DFT results

trigonal Te [P3121], -0.75% uniaxial strain along [11-20]
functional: MACE-MPA-0+D3(BJ) (machine-learned potential)
remark: doubtful: it relaxed to a cell whose proportions differ from the given one's by over 8%
energy relative to the unstrained cell: 0.108 meV/atom
uniaxial stress, positive in tension: -0.140 GPa

ordered CoGe0.25Si0.75 [P21, #4], shear strain of +6.75% between the [100] and [010] directions
functional: GFN1-xTB (tight binding)
energy relative to the unstrained cell: 10.80 meV/atom
shear stress: 4.375 GPa

ordered GaTe0.5Se0.5 [P-6m2, #187], ε_biax = +2.4% in the (0001) plane, all other strains zero
functional: PBE+D3(BJ)
energy relative to the unstrained cell: 8.943 meV/atom
mean in-plane stress, positive in tension: 2.107 GPa

ordered W0.75Mo0.25O3 [Pmm2, #25], ε_biax = +1.6% in the (001) plane, all other strains zero
functional: DFT-r2SCAN
energy relative to the unstrained cell: 11.48 meV/atom
mean in-plane stress, positive in tension: 7.996 GPa

δ-Pd2Al3, biaxial ε∥ = -1.5%, (11-20) plane
functional: DFT-PBEsol
remark: doubtful
energy relative to the unstrained cell: 6.186 meV/atom

33R-SiC, [0001] axis strained uniaxially by +0.8%
functional: PET-OMAD-S+D3(BJ) (machine-learned potential)
energy relative to the unstrained cell: 1.090 meV/atom
uniaxial stress, positive in tension: 4.206 GPa

BiSbS3, 2D form, +0.8% equibiaxial in-plane strain
functional: MACE-MPA-0 (machine-learned potential)
energy relative to the unstrained cell: 0.820 meV/atom
mean in-plane stress, positive in tension: 0.578 N/m

corundum V2O3 [R-3c, #167], biaxial ε∥ = -1%, (10-10) plane
functional: MACE-MPA-0 (machine-learned potential)
energy relative to the unstrained cell: 1.553 meV/atom
mean in-plane stress, positive in tension: -2.364 GPa

NaMgF3 [Pnma], +2.25% biaxial strain in the (001) plane, other dimensions held
functional: PET-OMat-S+D3(BJ) (machine-learned potential)
energy relative to the unstrained cell: 6.130 meV/atom
mean in-plane stress, positive in tension: 3.644 GPa

LiInIr4O8 [F-43m], -2% biaxial strain in the (001) plane
functional: PET-MAD-S 1.6 (machine-learned potential)
energy relative to the unstrained cell: 5.424 meV/atom
mean in-plane stress, positive in tension: -3.615 GPa

B2NP [R3m, #160], biaxial ε∥ = +1.6%, (11-20) plane
functional: DFT-PBEsol
energy relative to the unstrained cell: 7.405 meV/atom
mean in-plane stress, positive in tension: 8.349 GPa

CoNi3B2 [Fmm2, #42], [001] axis strained uniaxially by +2%
functional: PET-OMat-S (machine-learned potential)
energy relative to the unstrained cell: 3.325 meV/atom
uniaxial stress, positive in tension: 6.108 GPa

ordered Ge2.5Sn0.5N4 [Pm, #6], biaxial ε∥ = -1%, (100) plane
functional: DFT-r2SCAN
energy relative to the unstrained cell: 2.512 meV/atom
mean in-plane stress, positive in tension: -3.126 GPa

CuAlSiSe4 [I-4, #82], ε_biax = +3% in the (001) plane, all other strains zero
functional: DFT (LDA)
energy relative to the unstrained cell: 13.38 meV/atom
mean in-plane stress, positive in tension: 2.993 GPa

ordered Si0.5Ge2.5N4 [Pm, #6], [010] axis strained uniaxially by +0.8%
functional: DFT-PBE
energy relative to the unstrained cell: 0.861 meV/atom
uniaxial stress, positive in tension: 2.929 GPa

MgZn5O6 [P3m1], +3% uniaxial strain along [1-100], other dimensions held
functional: rigid-ion Morse (force field)
energy relative to the unstrained cell: 6.563 meV/atom
uniaxial stress, positive in tension: 5.906 GPa